- NaTlAg2Te2 (P-3m1, no. 164): r²SCAN+rVV10 band center ε_5s − E_VBM of occupied Te states -11.12 eV, occupation n_5p per Te atom 4.8, band center ε_5p − E_VBM of occupied Te states -2.40 eV